Calculated properties

formula, case, method, bond length F-W [Å], height above the adsorbate-free surface's top heavy atom [Å]
(0001) face of beta-Si3N4 bearing 6.0 NH2 and 6.0 NH species per square nanometre, "F atom (bonded to W; one of 6 alike) of intact adsorbed WF6, coverage 0.67 per nm²", r2SCAN+rVV10, 1.88, 1.5